| Crystal | Space group | Theory | Volumetric mass density [g cm⁻³] | Energy above the lowest-energy combination of other phases [meV/atom] | Atomisation energy per atom [eV/atom] |
|---|---|---|---|---|---|
| LaSeBr | R-3m, No. 166 | r²SCAN+rVV10 | 5.33 | 59 | 5.08 |